Calculated properties

2H-AgAlO2 by an optimally tuned hybrid (PBE-based) → optimally tuned αSR 32.5 %, spatial spread of the Wannier orbital on which the hybrid functional is tuned 0.94 Å²
monoclinic As4Tc (Cc, #9) by an optimally tuned hybrid (PBE-based) → optimally tuned αSR 3.1 %, spatial spread of the Wannier orbital on which the hybrid functional is tuned 3.13 Å²
rhombohedral NaSbTe2 (R-3m, #166) by an optimally tuned hybrid (PBE-based) → optimally tuned αSR 21.6 %, spatial spread of the Wannier orbital on which the hybrid functional is tuned 4.68 Å²
orthorhombic O3PRb (P2_12_12_1, #19) by an optimally tuned hybrid (PBE-based) → optimally tuned αSR 37.3 %, spatial spread of the Wannier orbital on which the hybrid functional is tuned 1.24 Å²
CaLuAgTe3 (Pnma) by an optimally tuned hybrid (PBE-based) → optimally tuned αSR 38.3 %, spatial spread of the Wannier orbital on which the hybrid functional is tuned 3.22 Å²
monoclinic As4Te4 (P2_1/c, #14) by an optimally tuned hybrid (PBE-based) → optimally tuned αSR 25.5 %, spatial spread of the Wannier orbital on which the hybrid functional is tuned 3.75 Å²
tetragonal LaNa14O20Si4Tc (I-4, #82) by an optimally tuned hybrid (PBE-based) → optimally tuned αSR 35.8 %, spatial spread of the Wannier orbital on which the hybrid functional is tuned 2.15 Å²
monoclinic Cs6GaSb3 (P2_1/m, #11) by an optimally tuned hybrid (PBE-based) → optimally tuned αSR 26.7 %, spatial spread of the Wannier orbital on which the hybrid functional is tuned 5.19 Å²
orthorhombic As2K2Ni (Cmcm, #63) by an optimally tuned hybrid (PBE-based) → optimally tuned αSR 9.3 %, spatial spread of the Wannier orbital on which the hybrid functional is tuned 1.08 Å²
Sn2ClF3 (P213) by an optimally tuned hybrid (PBE-based) → optimally tuned αSR 38.2 %, spatial spread of the Wannier orbital on which the hybrid functional is tuned 1.57 Å²
B3 MgTe by an optimally tuned hybrid (PBE-based) → optimally tuned αSR 42.0 %, spatial spread of the Wannier orbital on which the hybrid functional is tuned 2.84 Å²
orthorhombic Cl3PbRb (Cmcm, #63) by an optimally tuned hybrid (PBE-based) → optimally tuned αSR 41.6 %, spatial spread of the Wannier orbital on which the hybrid functional is tuned 1.48 Å²